Computed values

## WTaCAl (No. 160)
MACE-MPA-0 (machine-learned potential) results
lowest optical phonon at the zone centre (negative if imaginary): 104.8 cm⁻¹

## AlIn<sub>2</sub>GaAs<sub>4</sub> (No. 111), -0.8% uniaxial strain along [001]
SevenNet-l3i5 (machine-learned potential) results
lowest optical phonon at the zone centre (negative if imaginary): 52.00 cm⁻¹

## Hf3W3Al2C4 (P3m1)
SevenNet-l3i5 (machine-learned potential) results
lowest optical phonon at the zone centre (negative if imaginary): 24.78 cm⁻¹

## WTiS<sub>2</sub>Se<sub>2</sub> (No. 187)
GFN1-xTB (tight binding) results
lowest optical phonon at the zone centre (negative if imaginary): 15.82 cm⁻¹

## IrNi<sub>2</sub>Si<sub>6</sub> (No. 71)
PET-OMat-S (machine-learned potential) results
lowest optical phonon at the zone centre (negative if imaginary): 101.0 cm⁻¹

## SiGe<sub>7</sub> (No. 215), +0.8% biaxial strain in the (111) plane
Tersoff (force field) results
lowest optical phonon at the zone centre (negative if imaginary): 156.1 cm⁻¹

## BiSbSe<sub>3</sub>, nanosheet, +2.25% biaxial strain in its plane
GGA-PBEsol results
lowest optical phonon at the zone centre (negative if imaginary): 45.49 cm⁻¹

## TiAsCl (No. 156), -0.5% biaxial strain in the (0001) plane
PET-OMAD-S+D3(BJ) (machine-learned potential) results
lowest optical phonon at the zone centre (negative if imaginary): 159.5 cm⁻¹

## Al<sub>3</sub>Te<sub>4</sub> (No. 227), on the lattice of In3Te4
r2SCAN meta-GGA results
lowest optical phonon at the zone centre (negative if imaginary): 48.11 cm⁻¹

## SnPb<sub>3</sub> (No. 115)
PET-MAD-S 1.6 (machine-learned potential) results
lowest optical phonon at the zone centre (negative if imaginary): 11.35 cm⁻¹

## wurtzite cadmium(II) telluride
GGA-PBE results
lowest optical phonon at the zone centre (negative if imaginary): 27.31 cm⁻¹

## hexagonal close-packed iridium
optB88-vdW results
lowest optical phonon at the zone centre (negative if imaginary): 117.3 cm⁻¹